DFT results

According to r2SCAN+rVV10, HgCdS2 in I-42d has a G-modulus of 15 GPa and an elastic modulus of 41 GPa.
According to r2SCAN meta-GGA, ScHTe in P63/mmc has a G-modulus of 62 GPa and an elastic modulus of 148 GPa.
According to r2SCAN meta-GGA, Ti3Si in I-4 has a G-modulus of 65 GPa and an elastic modulus of 168 GPa.
According to r2SCAN meta-GGA, Ca2PbTiO6 in R3 has a G-modulus of 55 GPa and an elastic modulus of 145 GPa.